Simulation summary

Bi substituting for Au at the Σ7 (321)[-111] symmetric tilt grain boundary in fcc Au, one Bi atom per 0.32 nm² of boundary, pulled along its normal at 0 K with the lateral lattice held, 44-site bicrystal 5.1 Å across at its narrowest with boundaries 12 Å apart; GGA-PBEsol (remark: not checked against measurements; the boundary with Bi rearranged before its highest stress); ideal tensile strength change vs. pristine GB -22.2 %
interstitial N at the Σ5 (310)[001] symmetric tilt grain boundary in bcc Mo, one N atom per 0.31 nm² of boundary, pulled along its normal at 0 K with the lateral lattice held, 52-site bicrystal 5.2 Å across at its narrowest with boundaries 13 Å apart; r²SCAN (remark: not checked against measurements); ideal tensile strength change vs. pristine GB -15.7 %
Hg substituting for Al at the Σ9 (221)[1-10] symmetric tilt grain boundary in fcc Al, one Hg atom per 0.48 nm² of boundary, pulled along its normal at 0 K with the lateral lattice held, 80-site bicrystal 5.6 Å across at its narrowest with boundaries 14 Å apart; RPBE (remark: not checked against measurements; the clean boundary rearranged before its highest stress); ideal tensile strength change vs. pristine GB -21.1 %